Task: estimate the GAM result for Pd at the Ru position in VMnRuZn [F-43m] (1 out of 8) (remark: doubtful: it includes the strain energy of another functional's geometry).
Answer: substitution energy E_sub 0.18 eV

Q: What does DFT-PBEsol give for a (0001) slab of Ca3WN3 [P63/m] (film 7.5 angstroms in thickness)?
A: The electronic density of states near the Fermi level (within about 0.2 eV) is 0.443 states/eV per atom.

Task: estimate the r2SCAN+D3(BJ)-ATM result for a (001) slab of Ti6CN2 [P42/mnm] (film 9.1 angstroms in thickness).
Answer: surface energy 3.16 J/m2

Q: What does r2SCAN-L give for neutral H in an interstitial position in CaRh6As4 [P-6m2] (pure-element reservoirs, 33-atom supercell) (remark: doubtful: it includes the strain energy of another functional's geometry)?
A: The defect formation energy is 0.63 eV.

Q: What does DFT-PBEsol give for a (100) slab of YRu2GeSi [I4mm] (film 4.2 angstroms in thickness)?
A: The calculated E_gap is 0.00 eV.

Q: What does DFT-r2SCAN give for Mg substituting for Li in Li3TaO4 [I-43m] (1 in 12)?
A: The lattice parameter along the a axis is 8.423 Å, the ⟨d_NN⟩ (dopant site, 6-fold coordination) is 2.093 Å and the change in cell volume per atom is 0.655 %.

Task: estimate the WC result for Pd2Ni [I4/mmm].
Answer: calculated E_gap 0.00 eV

Task: estimate the DFT-r2SCAN result for As at the Se position (site 1 of 2) in Zn5SSe2Te2 [Cm] (1 out of 6).
Answer: lattice parameter along the a axis 13.62 Å, unit-cell edge length b 4.053 Å, c-axis length 10.05 Å, ⟨d_NN⟩ (dopant site, 4-fold coordination) 2.393 Å and change in cell volume per atom -0.318 %

Task: estimate the DFT-HSE06 result for a (001) slab of Ca2Ni [Cmcm] (film 11.9 angstroms in thickness) (remark: doubtful: it includes the strain energy of another functional's geometry).
Answer: surface energy 0.64 J/m2

Q: What does rVV10 give for UNiPt4 [F-43m]?
A: The formation energy per atom is -0.43 eV per atom.

Task: estimate the DFT-PBEsol result for a (010) slab of ordered AlAs0.5Sb0.5 [Pmc21] (film 7.2 angstroms in thickness).
Answer: VBM depth below vacuum 4.78 eV

Task: estimate the HSEsol result for the (100) surface of AgCu2Al [Pmmn] (6.4 Å film) (remark: doubtful).
Answer: electronic density of states near the Fermi level (within about 0.2 eV) 0.348 states/eV per atom